DFT results

[PET-MAD-S 1.6 (machine-learned potential)] Ba2Al4Si3Sn (P-4m2): lowest optical phonon at the zone centre (negative if imaginary) = 65.19 cm⁻¹